{"formula": "elementary step Ti(CH₃C(CH₂)CH₃)F₃* → TiF₃* + CH₃C(CH₂)CH₃* over γ-TiAl(110) with Al termination", "xc": "harmonic transition-state theory on rev-vdW-DF2", "remark": "this method missed its lab check on barriers", "log10 of the forward rate coefficient in s⁻¹ at 200 °C": 4.4, "log10 of the forward rate coefficient in s⁻¹ at 300 °C": 5.8, "log10 of the forward rate coefficient in s⁻¹ at 400 °C": 6.7, "log10 of the reverse rate constant in s⁻¹ at 300 °C, per site at unit coverages": 6.7}
{"formula": "elementary step CH₃C(C)CH* + * → CH₃C(C)C* + H* on Ru(101̄5)", "xc": "harmonic transition-state theory on RPBE//rev-vdW-DF2", "log10 of the forward rate coefficient in s⁻¹ at 200 °C": 0.6, "log10 of the forward rate coefficient in s⁻¹ at 300 °C": 2.9, "log10 of the forward rate coefficient in s⁻¹ at 400 °C": 4.4, "log10 of the reverse rate constant in s⁻¹ at 300 °C, per site at unit coverages": 4.9}
{"formula": "the reaction NHN* → NH* + N* on Rh(111)", "xc": "harmonic transition-state theory on rev-vdW-DF2", "remark": "this method missed its lab check on barriers", "log10 of the forward rate coefficient in s⁻¹ at 200 °C": 3.0, "log10 of the forward rate coefficient in s⁻¹ at 300 °C": 4.8, "log10 of the forward rate coefficient in s⁻¹ at 400 °C": 6.0, "log10 of the reverse rate constant in s⁻¹ at 300 °C, per site at unit coverages": -7.9}
{"formula": "formation of NH₂* and OH* from NH₃* and O* on Si-terminated MoSi₂(101̄1) (hexagonal phase)", "xc": "harmonic transition-state theory on optB88-vdW//rev-vdW-DF2", "remark": "the same calculation in rev-vdW-DF2 missed its lab check on barriers; a lower minimum lies just before the saddle", "log10 k_fwd (s⁻¹ per site, unit coverages) at 200 °C": 13.0, "log10 k_fwd (s⁻¹ per site, unit coverages) at 300 °C": 13.1, "log10 k_fwd (s⁻¹ per site, unit coverages) at 400 °C": 13.1}
{"formula": "splitting of surface-bound SiI₂N(C(CH₃)(NCH₃))(CH₃) into surface-bound SiIN(C(CH₃)(NCH₃))(CH₃) and one iodine adatom on the CsCl-type RuSi(110) face terminated by both ruthenium and silicon", "xc": "harmonic transition-state theory on r2SCAN+rVV10//rev-vdW-DF2", "remark": "the same calculation in rev-vdW-DF2 missed its lab check on barriers; the saddle has no imaginary mode on a rigid slab", "log10 of the forward rate coefficient in s⁻¹ at 200 °C": 9.5, "log10 of the forward rate coefficient in s⁻¹ at 300 °C": 10.1, "log10 of the forward rate coefficient in s⁻¹ at 400 °C": 10.4, "log10 of the reverse rate constant in s⁻¹ at 300 °C, per site at unit coverages": 6.3}
{"formula": "acac* + H₂O* → Hacac* + OH* on Mo(321)", "case": "Hacac: acetylacetone (enol), acac: acetylacetonate", "xc": "harmonic transition-state theory on rev-vdW-DF2", "remark": "this method missed its lab check on barriers", "log10 k_fwd (s⁻¹ per site, unit coverages) at 200 °C": 8.5, "log10 k_fwd (s⁻¹ per site, unit coverages) at 300 °C": 9.1, "log10 k_fwd (s⁻¹ per site, unit coverages) at 400 °C": 9.5, "log10 of the reverse rate constant in s⁻¹ at 300 °C, per site at unit coverages": 5.7}
{"formula": "elementary step CH₃CHCH* + * → CH₃CCH* + H* on Co(0001)", "xc": "harmonic transition-state theory on RPBE//rev-vdW-DF2", "log10 of the forward rate coefficient in s⁻¹ at 200 °C": 10.1, "log10 of the forward rate coefficient in s⁻¹ at 300 °C": 10.5, "log10 of the forward rate coefficient in s⁻¹ at 400 °C": 10.8, "log10 of the reverse rate constant in s⁻¹ at 300 °C, per site at unit coverages": 4.7}
{"formula": "the reaction CH3C(C)OH* → CH3C(C)O* + H* on Ir(111)", "xc": "harmonic transition-state theory on RPBE//rev-vdW-DF2", "log10 of the forward rate coefficient in s⁻¹ at 200 °C": 10.9, "log10 of the forward rate coefficient in s⁻¹ at 300 °C": 11.4, "log10 of the forward rate coefficient in s⁻¹ at 400 °C": 11.7, "log10 of the reverse rate constant in s⁻¹ at 300 °C, per site at unit coverages": 10.0}
{"formula": "SiCl₂F* → SiCl₂* + F* on the Si-terminated C54-TiSi₂(111) surface", "xc": "harmonic transition-state theory on RPBE//rev-vdW-DF2", "log10 of the forward rate coefficient in s⁻¹ at 200 °C": 8.8, "log10 of the forward rate coefficient in s⁻¹ at 300 °C": 9.5, "log10 of the forward rate coefficient in s⁻¹ at 400 °C": 9.9, "log10 of the reverse rate constant in s⁻¹ at 300 °C, per site at unit coverages": 10.8}
{"formula": "the reaction Al(Me-amd)Cl2* → AlCl2* + Me-amd* on Al-terminated θ-CuAl2(001)", "case": "Me-amd: N,N'-dimethylacetamidinate", "xc": "harmonic transition-state theory on RPBE//rev-vdW-DF2", "log10 of the forward rate coefficient in s⁻¹ at 200 °C": 11.6, "log10 of the forward rate coefficient in s⁻¹ at 300 °C": 12.0, "log10 of the forward rate coefficient in s⁻¹ at 400 °C": 12.4, "log10 of the reverse rate constant in s⁻¹ at 300 °C, per site at unit coverages": 6.3, "log10 of the probability of reaction per surface impingement from the gas at 300 °C": -8.8}
{"formula": "the reaction Ti(N(CH3)2)3(Cp)* → Ti(N(CH3)2)2(Cp)* + N(CH3)2* on Al-terminated Al3Ti(110)", "xc": "harmonic transition-state theory on rev-vdW-DF2", "remark": "this method missed its lab check on barriers", "log10 of the forward rate coefficient in s⁻¹ at 200 °C": 5.7, "log10 of the forward rate coefficient in s⁻¹ at 300 °C": 6.7, "log10 of the forward rate coefficient in s⁻¹ at 400 °C": 7.5, "log10 of the reverse rate constant in s⁻¹ at 300 °C, per site at unit coverages": -5.2, "log10 of the probability of reaction per surface impingement from the gas at 300 °C": -4.6}
{"formula": "CH₃CH* decomposition to CH₃* and CH* over the N-terminated (101̄1) facet of epsilon-TaN", "xc": "harmonic transition-state theory on optB88-vdW//rev-vdW-DF2", "remark": "the same calculation in rev-vdW-DF2 missed its lab check on barriers", "log10 of the forward rate coefficient in s⁻¹ at 200 °C": 7.4, "log10 of the forward rate coefficient in s⁻¹ at 300 °C": 8.4, "log10 of the forward rate coefficient in s⁻¹ at 400 °C": 9.1, "log10 of the reverse rate constant in s⁻¹ at 300 °C, per site at unit coverages": 0.7}
{"formula": "dissociation of adsorbed SiN(CH₃)₂ into adsorbed N(CH₃)₂ and Si on Ni/Si-terminated NiSi(111)", "xc": "harmonic transition-state theory on r2SCAN+rVV10//rev-vdW-DF2", "remark": "the same calculation in rev-vdW-DF2 missed its lab check on barriers", "log10 of the forward rate coefficient in s⁻¹ at 200 °C": 8.2, "log10 of the forward rate coefficient in s⁻¹ at 300 °C": 9.1, "log10 of the forward rate coefficient in s⁻¹ at 400 °C": 9.8, "log10 of the reverse rate constant in s⁻¹ at 300 °C, per site at unit coverages": 5.0}
{"formula": "SiBr₃CH₃(a) → SiBr₂CH₃(a) + Br(a) on the Si-terminated (110) face of Mo₃Si", "xc": "harmonic transition-state theory on optB88-vdW//rev-vdW-DF2", "remark": "the same calculation in rev-vdW-DF2 missed its lab check on barriers; an adsorbed state has a lower form, perhaps behind a barrier; DFT didn't follow the whole path", "log10 of the forward rate coefficient in s⁻¹ at 200 °C": 10.2, "log10 of the forward rate coefficient in s⁻¹ at 300 °C": 10.6, "log10 of the forward rate coefficient in s⁻¹ at 400 °C": 10.8}
{"formula": "elementary step WOBr₂* + * → WOBr* + Br* on W(110)", "xc": "harmonic transition-state theory on r2SCAN+rVV10//rev-vdW-DF2", "remark": "the same calculation in rev-vdW-DF2 missed its lab check on barriers; an earlier saddle may be higher", "log10 of the forward rate coefficient in s⁻¹ at 200 °C": 12.9, "log10 of the forward rate coefficient in s⁻¹ at 300 °C": 12.8, "log10 of the forward rate coefficient in s⁻¹ at 400 °C": 12.7, "log10 of the reverse rate constant in s⁻¹ at 300 °C, per site at unit coverages": 3.8}
{"formula": "NH₃* + F* → NH₂* + HF* on Al-terminated RuAl(100)", "xc": "harmonic transition-state theory on rev-vdW-DF2", "remark": "this method missed its lab check on barriers; a lower minimum lies just before the saddle", "log10 k_fwd (s⁻¹ per site, unit coverages) at 200 °C": -5.4, "log10 k_fwd (s⁻¹ per site, unit coverages) at 300 °C": -2.3, "log10 k_fwd (s⁻¹ per site, unit coverages) at 400 °C": -0.1}
{"formula": "elementary step *SiCl₃OCH(CH₂N(CH₃)₂)(CH₃) → *SiCl₂OCH(CH₂N(CH₃)₂)(CH₃) + *Cl over NiSi₂(111) (Si-terminated)", "xc": "harmonic transition-state theory on optB88-vdW//rev-vdW-DF2", "remark": "the same calculation in rev-vdW-DF2 missed its lab check on barriers", "log10 of the forward rate coefficient in s⁻¹ at 200 °C": 6.6, "log10 of the forward rate coefficient in s⁻¹ at 300 °C": 7.6, "log10 of the forward rate coefficient in s⁻¹ at 400 °C": 8.2, "log10 of the reverse rate constant in s⁻¹ at 300 °C, per site at unit coverages": -0.6, "log10 of the probability of reaction per surface impingement from the gas at 300 °C": -0.9}
{"formula": "elementary step CH₃C(CH)NC(CH₃)(O)NC(CH₂)CH₂* + * → CH₃C(CH)NC(CH₃)NC(CH₂)CH₂* + O* on Cu(111)", "xc": "harmonic transition-state theory on RPBE//rev-vdW-DF2", "log10 of the forward rate coefficient in s⁻¹ at 200 °C": 9.5, "log10 of the forward rate coefficient in s⁻¹ at 300 °C": 10.2, "log10 of the forward rate coefficient in s⁻¹ at 400 °C": 10.6, "log10 of the reverse rate constant in s⁻¹ at 300 °C, per site at unit coverages": 1.3}
{"formula": "Al(Me-amd)(C₂H₅)₂(ads) → Al(C₂H₅)₂(ads) + Me-amd(ads) on Al₃Sc(111) (Al/Sc-terminated)", "case": "Me-amd: N,N'-dimethylacetamidinate", "xc": "harmonic transition-state theory on rev-vdW-DF2", "remark": "this method missed its lab check on barriers", "log10 of the forward rate coefficient in s⁻¹ at 200 °C": 11.2, "log10 of the forward rate coefficient in s⁻¹ at 300 °C": 11.5, "log10 of the forward rate coefficient in s⁻¹ at 400 °C": 11.8, "log10 of the reverse rate constant in s⁻¹ at 300 °C, per site at unit coverages": 8.1, "log10 of the probability of reaction per surface impingement from the gas at 300 °C": 0.0}
{"formula": "splitting of cyclo[CH(SiCl)CHCHCHCH] into cyclo[CH(Si)CHCHCHCH] and atomic chlorine on silicon-terminated MnP-type RhSi(011) (all species adsorbed, axes b < a < c)", "xc": "harmonic transition-state theory on RPBE//rev-vdW-DF2", "log10 of the forward rate coefficient in s⁻¹ at 200 °C": 12.9, "log10 of the forward rate coefficient in s⁻¹ at 300 °C": 12.9, "log10 of the forward rate coefficient in s⁻¹ at 400 °C": 12.9, "log10 of the reverse rate constant in s⁻¹ at 300 °C, per site at unit coverages": 11.3}
{"formula": "the reaction Sc(Cp)* → Sc* + (Cp)* on Sc/Si-terminated ScSi(010) (axes c < a < b)", "xc": "harmonic transition-state theory on r2SCAN+rVV10//rev-vdW-DF2", "remark": "the same calculation in rev-vdW-DF2 missed its lab check on barriers; the program warned about an electronic state; DFT didn't follow the whole path", "log10 of the forward rate coefficient in s⁻¹ at 200 °C": -2.5, "log10 of the forward rate coefficient in s⁻¹ at 300 °C": 0.2, "log10 of the forward rate coefficient in s⁻¹ at 400 °C": 2.1, "log10 of the reverse rate constant in s⁻¹ at 300 °C, per site at unit coverages": 8.9}
{"formula": "*Ta(CH₃O)₃ → *Ta(CH₃O)₂ + *CH₃O on the Si-terminated (101̄2) facet of TaSi₂", "xc": "harmonic transition-state theory on r2SCAN+rVV10//rev-vdW-DF2", "remark": "the same calculation in rev-vdW-DF2 missed its lab check on barriers; the surface itself rearranges; only an estimate, as no saddle converged", "log10 of the forward rate coefficient in s⁻¹ at 200 °C": 5.1, "log10 of the forward rate coefficient in s⁻¹ at 300 °C": 6.5, "log10 of the forward rate coefficient in s⁻¹ at 400 °C": 7.5, "log10 of the reverse rate constant in s⁻¹ at 300 °C, per site at unit coverages": 3.2}